GGA-PBEsol predicts that the Pt-Au compound PtAu3 (Pm-3m) (on the lattice of PtPd3) has a resistivity at 300 K of 2 μΩ cm.
GGA-PBEsol gives the lanthanum nickel zinc silicide LaNiZnSi (R3m) a resistivity at 300 K of 45 μΩ cm.
GGA-PBEsol gives NbRuRhPt (Pmmm) a resistivity at 300 K of 9 μΩ cm.
GGA-PBEsol gives Hf3C2N (P-3m1) a resistivity at 300 K of 10 μΩ cm.
GGA-PBEsol gives the barium indium antimonide BaIn2Sb (P4mm) a resistivity at 300 K of 50 μΩ cm.
GGA-PBEsol predicts that the Zr-Ni-Au compound Zr2NiAu (P4mm) has a resistivity at 300 K of 19 μΩ cm.
r²SCAN gives the Mg-Pd-Al compound MgPd5Al4 (P4/mmm) a resistivity at 300 K of 8 μΩ cm.
r²SCAN gives the vanadium nickel silicide VNi2Si2 (P4/mbm) a resistivity at 300 K of 41 μΩ cm.
GGA-PBEsol gives Lu4SnN2S (P-6m2) a resistivity at 300 K of 21 μΩ cm.
r²SCAN gives TiTa3Nb2C6 (P3m1) a resistivity at 300 K of 24 μΩ cm.
r²SCAN predicts that the hafnium molybdenum titanium nitride HfMo2TiN2 (Pm) has a resistivity at 300 K of 31 μΩ cm.
GGA-PBEsol predicts that the La-Lu-Zn compound LaLu2Zn (P4mm) (on the lattice of LaSc2Zn) has a resistivity at 300 K of 59 μΩ cm.
GGA-PBEsol gives the Mg-Ru-Ga compound Mg2RuGa3 (R-3m) a resistivity at 300 K of 29 μΩ cm.
GGA-PBEsol predicts that C54 TiSi2 (Fddd) (+1% biaxial strain in the (010) plane) has a resistivity at 300 K of 12 μΩ cm. Measurements on TiSi2 (Fddd) find a resistivity of 18 μΩ cm (bulk material, depends strongly on preparation).
GGA-PBEsol gives Ti3VC2Sn2 (P3m1) a resistivity at 300 K of 23 μΩ cm.
r²SCAN predicts that the yttrium palladium silicide YPdSi2 (R-3m) has a resistivity at 300 K of 24 μΩ cm.